Simulation summary

With r2SCAN on HSE06 geometries, we obtain for Pt on Al's site in α-Al2O3 (space group R-3c) (charge -1, spin 1, about C3 symmetry, nucleus: Pt with 6 O at 2.09 to 2.22 Å, part of the defect and with the most spin) (remark: transition-metal guests' couplings missed their lab check; much of the isotropic part may be the PAW potential's error; the orbital term is left out, and may be large; in a test radical the isotropic part was over 25% off the all-electron value) an isotropic ¹⁹⁵Pt hyperfine coupling a of -1204 MHz.